Calculated properties

## orthorhombic Hg2 Mg1 Mn2 Te5 in Imm2, orthorhombic
AM05+U results
remark: not the ground state
maximum local spin moment: 4.572 μ_B

## tetragonal Mn3 Pt2 in P4/mmm, tetragonal, +2% [100] uniaxial strain
PET-OMat-S (machine-learned potential) results
remark: not the ground state
atomic volume: 14.7 Å^3/atom

## orthorhombic K2 Pt1 S2 in Cmc21, orthorhombic
DFT-r2SCAN results
remark: doubtful
directionally averaged hole effective mass (harmonic mean): 1.972 m₀

## tetragonal Al3 Cu2 Pd1 in P4/mmm, tetragonal
DFT-r2SCAN results
theoretical density: 6.516 g cm⁻³
average distance from each atom to its closest neighbor: 2.580 Å
a: 3.038 Å
c-axis lattice parameter: 8.684 Å
mean Cu-site bond distance (CN = 8): 2.575 Å